Calculated properties

| Compound | Space group | Case | Method | Remark | CBM depth below vacuum [eV] | lab value |
|---|---|---|---|---|---|---|
| CdSiAs2 | - | (11-20)-oriented film, thickness ≈ 8 Å, indices referred to the ordered cell, P substituted for the outermost As | GGA-PBE | - | 4.58 | - |
| monoclinic SnSSe | C2/m, No. 12 | free-standing 2D crystal, 1 layer thick | PBE+D3(BJ) | - | 5.18 | - |
| trigonal In3P2As | P3m1, No. 156 | (11-20) facet, d_slab = 4.3 Å | HSE06@PBE | - | 3.33 | - |
| monoclinic KY2AgO4 | C2/m, No. 12 | (010) facet, d_slab = 8.6 Å | GGA-PBEsol | - | 1.83 | - |
| trigonal ordered Cd0.5Hg0.5Se | P3m1, No. 156 | (11-20) facet, d_slab = 4.3 Å | GGA-PBEsol | - | 3.92 | - |
| vacancy-ordered double perovskite Cs2SnI6 | - | (111) facet, d_slab = 6.7 Å | GGA-PBEsol | - | 5.13 | - |
| orthorhombic ordered NbAs0.5P0.5 | Imm2, No. 44 | (010) facet, d_slab = 3.4 Å | GGA-PBEsol | - | 4.85 | - |
| rhombohedral ordered Sc0.5In0.5N | R-3m, No. 166 | (10-10) facet, d_slab = 3.8 Å | GGA-PBEsol | - | 4.01 | - |
| trigonal InGaAlP3 | P3m1, No. 156 | (11-20) facet, d_slab = 7.9 Å | DFT-LDA | - | 4.39 | - |
| orthorhombic ordered Cd0.5Zn0.5O | Pmc2_1, No. 26 | (010) facet, d_slab = 12.0 Å | GGA-PBEsol | - | 5.19 | - |
| trigonal ordered Sc0.5Ga0.5N | P3m1, No. 156 | (11-20) facet, d_slab = 10.1 Å | GGA-PBEsol | - | 2.44 | - |
| low cristobalite (SiO2) | - | (001) facet, d_slab = 5.3 Å | HSE | - | 4.16 | SiO2 (amorphous): electron affinity = 0.9 eV (298 K) |
| MgTa2O6 | P42/mnm | (001) surface, 13.8 Å film | GGA-PBE | - | 4.89 | - |
| HfNCl | - | free-standing 2D crystal | HSE | - | 4.02 | - |
| baddeleyite TiO2 | - | (010) facet, d_slab = 9.7 Å | RPBE | - | 1.71 | TiO2 (phase not stated): electron affinity = 4 eV |
| alpha-Sn | Fd-3m | (110) surface, 7.0 Å film, hydrogen-capped | PBEsol+D3(BJ) | - | 3.83 | - |
| monoclinic ordered WS1.5Se0.5 | C2/m, No. 12 | free-standing 2D crystal, number of layers: 2 | r2SCAN+D3(BJ)-ATM | - | 4.13 | - |
| tetragonal CoF2 | P4_2/mnm, No. 136 | (100) facet, d_slab = 9.2 Å | GGA-PBEsol | - | 5.63 | - |
| monoclinic W2Mo2S5Se3 | Cm, No. 8 | free-standing 2D crystal, number of layers: 2 | HSE06@PBE | doubtful | 3.29 | - |
| hexagonal GeO2 | - | (0001) facet, d_slab = 11.4 Å | PBE+D3(BJ) | - | 5.10 | - |
| orthorhombic ZrNBr | Pmmn, No. 59 | free-standing 2D crystal, number of layers: 2 | DFT-LDA | - | 4.88 | - |
| monoclinic Ga2Al2P3As | Cm, No. 8 | (010) facet, d_slab = 9.8 Å | HSE06@PBE | - | 4.20 | - |
| orthorhombic InBr | Cmcm, No. 63 | free-standing 2D crystal, number of layers: 3 | SCAN | - | 3.10 | - |
| vacancy-ordered double perovskite Cs2PtBr6 | - | (110) facet, d_slab = 15.6 Å | r²SCAN | - | 5.08 | - |